* α-cristobalite SiO2(101) with 4.9 F per nm², C atom (bonded to 3 H and N; C-N 1.45 Å; one of 3 alike) of intact adsorbed Hf(NEtMe)4, coverage 0.61 per nm²: PBEsol ΔSCF on r2SCAN+rVV10 geometries (remark: its lab check passed, but had no case like this) C 1s binding energy (referenced to the vacuum level of the adsorbate-free surface, calibrated to one measured line) 291.11 eV
* a-HfO2 (6.7 OH/nm²), C atom (in C7H12HfNO; bonded to 3 H and N; one of 2 alike) of the adsorbed product of the step O-Hf(C5H5)(NMe2)2* + H2O → O-Hf(C5H5)(NMe2)(OH)* + HNMe2 (earlier: HfCp(NMe2)3 binds at O-H and loses NMe2 as HNMe2), adsorption density 0.84 nm⁻²: PBEsol ΔSCF on r2SCAN+rVV10 geometries (remark: its lab check passed, but had no case like this; one small patch, and a learned potential made the glass; the product may have lower forms) C 1s binding energy (referenced to the vacuum level of the adsorbate-free surface, calibrated to one measured line) 290.04 eV